Crystal  Space group  Case  Method  Remark  Result
Co3Ni2Si10  #12  -  PET-OMat-S (machine-learned potential)  -  VRH shear modulus G 53.84 GPa; Hill-averaged Young's modulus 144.7 GPa; ν_H 0.344; polycrystalline longitudinal sound velocity 6.777 km s⁻¹; transverse sound velocity v_t of the polycrystalline aggregate 3.304 km s⁻¹; Debye temperature Θ_D from the average sound velocity 471.1 K
W3ReS8  #187  at 1.5 gigapascals  rev-vdW-DF2  -  DOS near E_F (about ±0.4 eV) 0.244 states/eV per atom
In2PBr  -  sheet, -1.2% biaxial strain in its plane  DFT (PBEsol)  -  average distance from each atom to its closest neighbor 2.641 Å; thickness d from the bottommost to the topmost atom 9.460 Å; minimum first-shell distance around P 2.553 Å; longest P bond length in the first coordination shell 2.788 Å
Sc2InN3  #71  -  DFT (PBEsol)  -  Debye temperature Θ_D from the average sound velocity 679.1 K
Mg2AsI  #156  -  DFT (PBE)  -  calculated energy band gap 1.50 eV
Li2SrTa2S7  #139  -  r2SCAN meta-GGA  -  DOS near E_F (about ±0.4 eV) 0.115 states/eV per atom
GeSnSSe  #160  at 2 gigapascals  HSEsol  doubtful: the step to a band edge, which was taken from another method's bands, may not hold here  calculated energy band gap 0.37 eV
TiVGeSi3  #5  -3.6% strain along the [100] axis, no transverse cell relaxation  DFT (PBE)  -  average distance from each atom to its closest neighbor 2.506 Å; minimum first-shell distance around Ti 2.524 Å; longest Ti bond length in the first coordination shell 2.812 Å
Li2TaNbO6  #146  -  r2SCAN meta-GGA  -  calculated smallest valence-to-conduction band gap at the same k-point 4.023 eV
L21 CrFe2Al  -  -  r2SCAN meta-GGA  doubtful  mean atomic volume 12.1 Å³/atom
TaMo3S6Se2  #6  biaxial ε_∥ = -2%, (001) plane  PBE+D3(BJ)  -  lattice parameter a 5.469 Å; unit-cell edge length b 3.158 Å; unit-cell edge length c 12.24 Å; ρ 6.436 g cm⁻³; average distance from each atom to its closest neighbor 2.419 Å; minimum first-shell distance around Ta 2.419 Å
TiPtSe2Te2  Pm  -  PBE+D3(BJ)  -  ρ 7.985 g cm⁻³; average distance from each atom to its closest neighbor 2.579 Å; lattice parameter a 5.948 Å; unit-cell edge length b 3.731 Å; unit-cell edge length c 6.148 Å; β angle of the conventional unit cell 90.60 °
Ba3AsPO8  R3m  +4.5% uniaxial strain along [0001]  r2SCAN meta-GGA  -  mean atomic volume 15.6 Å³/atom
KLaTi2O6  #38  -  DFT (PBEsol)  -  calculated energy band gap 1.90 eV
Hf2N2Te  P-3m1  -  HSE06 hybrid DFT  -  calculated energy band gap 0.00 eV
Cu2InGaO4  #164  [11-20]–[1-100] shear strain: +3%  optB88-vdW  -  calculated smallest valence-to-conduction band gap at the same k-point 1.183 eV
Zn3CdS3Se  #38  -  DFT-LDA  -  mean atomic volume 20.8 Å³/atom
Ta3VO10  #6  -  DFT (PBEsol)  -  lattice parameter a 3.885 Å; unit-cell edge length b 3.783 Å; unit-cell edge length c 12.69 Å; ρ 6.711 g cm⁻³; average distance from each atom to its closest neighbor 1.847 Å; β angle of the conventional unit cell 90.14 °
Cd2Ge2N3Br3  #146  -  HSE06 hybrid DFT  -  calculated smallest valence-to-conduction band gap at the same k-point 0.651 eV
Na2PtC2  #164  -  r2SCAN meta-GGA  -  m_e* 0.16 m_0
CuMgS2  #115  -  DFT-LDA  -  second-order elastic constant C13 75.82 GPa; second-order elastic constant C33 92.77 GPa; second-order elastic constant C44 9.93 GPa; ν_H 0.445; polycrystalline longitudinal sound velocity 5.138 km s⁻¹; transverse sound velocity v_t of the polycrystalline aggregate 1.621 km s⁻¹
monoclinic HfO2  P21/c  +1% biaxial strain in the (001) plane  PET-OMat-S (machine-learned potential)  -  total energy per atom referenced to zero strain 2.878 meV atom⁻¹; mean in-plane stress σ_∥ (positive = tensile) 3.894 GPa
Mg2EuCu9  #194  -  r2SCAN+D3(BJ)  -  net magnetization 0.60 μ_B/atom
Cu3Sn  P63/mmc  -  LDA (VWN)  -  DOS near E_F (about ±0.2 eV) 0.255 states/eV per atom
ScGaO3  #161  at the lattice parameters of ScAlO3  DFT (PBE)  -  average distance from each atom to its closest neighbor 1.930 Å; ⟨d⟩ from the Ga site to its 6 NNs 1.978 Å
GeIn  #221  -  DFT (PBEsol)  -  DOS near E_F (about ±0.2 eV) 0.491 states/eV per atom; average band velocity magnitude at E_F 12.39 10⁵ m/s; second-order elastic constant C11 52.00 GPa; second-order elastic constant C12 64.69 GPa; second-order elastic constant C44 13.61 GPa
Nb2CS2  -  atomically thin sheet  DFT (PBEsol)  -  DOS near E_F (about ±0.2 eV) 0.274 states/eV per atom
Zn2SeTe  P3m1  -1.5% biaxial strain in the (11-20) plane  DFT (PBEsol)  -  mean atomic volume 24.6 Å³/atom
Hf3VO8  #65  -  DFT (PBEsol)  -  largest atomic spin magnetic moment 1.058 μ_B
Li2GaAlGe2  #160  [11-20]–[0001] shear strain: +5.4%  SevenNet-l3i5+D3(BJ) (machine-learned potential)  without LO-TO splitting  highest Γ-point phonon frequency 351 cm^-1
AlSe  -  sheet, +0.75% uniaxial strain along a shortest lattice vector  r2SCAN meta-GGA  -  electron affinity (EA) 3.40 eV
ordered ZnS0.5Te0.5  #156  -  PET-OMAD-S (machine-learned potential)  -  VRH shear modulus G 26.29 GPa; Hill-averaged Young's modulus 68.67 GPa; second-order elastic constant C11 98.92 GPa; second-order elastic constant C12 43.84 GPa; second-order elastic constant C13 31.81 GPa; second-order elastic constant C33 118.7 GPa